Simulation summary

formula & symmetry & functional & surface energy σ [J/m²] \\
\hline
(01$\bar{1}$2) K1 N1 O2 Sc2 surface & P$\bar{3}$m1 & r²SCAN+rVV10 & 1.0 \\